First-principles data

Si–Si bond cleavage by aqueous F⁻ at the (100)-like SiF2-Si edge site of the H-terminated Si10 cage cluster (3 additional explicit water molecules, 1 M etchant, associative mechanism) was studied in ωB97M-V/SMD//B3LYP-D4 (remark: this method missed its lab check; no saddle was found, so a constrained structure stands in for it; in ωB97M-V/SMD it lies below a neighboring minimum, so is no barrier from that side), where its Gibbs free energy of the first transition state (Si-F bond formation) relative to the separated reactants at 25 °C equals 27.2 kJ mol⁻¹.
Within r²SCAN+rVV10, the reaction MoCl5 → MoCl4* + Cl* at a full inhibitor layer of benzotriazole (bound by benzotriazole + OH* → C6H4N3* + H2O; 3.6 per nm²), less one molecule per cell, on amorphous Al2O3 with 7.2 OH/nm² (supercell area of 1.11 nm²) (remark: an unconfirmed saddle; one patch of a glass that a learned potential made; the slab has a lower form) is found to have a transition-state Bader charge of the reacting Al atom of 2.58 e, a transition-state Bader charge of the reacting O atom of -1.22 e, a transition-state Bader charge of the reacting Mo atom of 2.19 e and a transition-state Bader charge of the reacting Cl atom of -0.67 e.
The reaction Hf(NEtMe)4 → C12H31HfN4* + H* (by C-H scission; Hf(NEtMe)4 = tetrakis(ethylmethylamido)hafnium) at a full inhibitor layer of ethanol (bound by EtOH → C2H5O* + ½ H2; 4.7 per nm²), less one molecule per cell, on pristine Cu(111) (surface cell area 1.48 nm², p = 10 Pa) was studied in transition-state theory on r²SCAN+rVV10 (remark: not checked against measurements; a product has no bond to the surface, and might desorb; with estimated vibrations), where its base-10 logarithm of the reverse rate coefficient in s⁻¹ at 250 °C equals 11.4.
F on O's site next to a vacancy of O in HfZrO4 (Pc) (polar orthorhombic phase, Hf and Zr in alternate (001) planes, charge 0, spin 1/2, on the O site with 2 Hf and 1 Zr at a mean 2.11 Å and the O site with 2 Hf and 2 Zr at a mean 2.19 Å, about C1 symmetry, nucleus: Hf with 6 O at 2.07 to 2.38 Å, 3.27 Å from the atom with the most spin) was studied in HSE06 hybrid DFT (remark: hardly checked against measurements for such a metal; the orbital term is left out, and may be large; the isotropic part lacks core polarization), where its isotropic hyperfine coupling constant of ¹⁷⁷Hf equals -5.16 MHz and its axial part (A∥ − A_iso)/2 of the ¹⁷⁷Hf hyperfine tensor equals 3.48 MHz.
the aqueous cleavage of the Si-O bond of Si(OH)2-O in the ring Si(OH)2O(Si(OH)2O)2 (a cluster model of strained SiO2) by water (helped by H3PO4) (3 additional explicit water molecules, 1 M etchant, associative mechanism) was studied in LC-ωPBE-D3(BJ)/SMD//B3LYP-D4 (remark: this method missed its lab check), where its Gibbs free energy barrier at 25 °C (largest rise from the reactants or any preceding minimum) equals 68.0 kJ mol⁻¹ and its log₁₀(k_TST/s⁻¹) per bond (25 °C, [etchant] = 1 M) equals 0.9.
An O atom (bonded to 1 In, 1 Ga and 2 Zn at 1.94 to 2.16 Å) in low-density a-InGaZnO4 model with ρ = 5.24 g·cm⁻³ (defect-free quenched configuration #1) was studied in r²SCAN with semicore states (remark: such values missed their lab check; a learned potential made the glass; the sign means little, as η is near 1), where its ¹⁷O quadrupole coupling C_Q (eQV_zz/h) equals 2.80 MHz.
one Nb atom on free-standing monolayer 1H-WS2 with one W vacancy was studied in RPBE on r²SCAN+rVV10 geometries (remark: the same calculation in r2SCAN+rVV10 missed its lab check), where its E_sheet + E_free atom − E_sheet+atom at the most stable site equals 13.15 eV and its energy at the most stable site relative to an adatom on the pristine sheet equals -11.56 eV.
Within B2GP-PLYP-D3(BJ)//ωB97X-D3(BJ), the reaction TiH2(g) + e⁻ → TiH(g) + H⁻(g) (remark: not checked against measurements) is found to have a minimum energy thermochemically required for the reaction at 0 K of 2.14 eV.